α-berlinite (AlPO4), window: 150 550 by hybrid DFT (HSE06) (remark: with a line 85% as strong at 193 cm⁻¹) → strongest Raman line between 150 and 550 cm⁻¹ in HSE06 453 cm⁻¹